First-principles data

According to DFT-LDA, HgCd4S3Se2 [Imm2] has a mean electron mass of 0.05 electron masses.

At the vdW-DF3-opt2 level, Al6Si5 [R-3c, #167] (pressurized to 20 GPa) (remark: doubtful: the gap is so narrow that the bands may be inverted) shows a mean electron mass of 0.21 electron masses.

At the HSE06+D3 level, CdClI [P21/m, #11] (ε_[001] = +2.4%, uniaxial) shows a mean electron mass of 0.32 electron masses.

At the GLLB-SC level, chalcopyrite copper gallium sulfide (ε_[110] = -2%, uniaxial) shows a mean electron mass of 0.18 electron masses. As measured, unstrained CuGaS2 (I-42d) has an electron mass of 0.13 m_e (phase-shift-difference).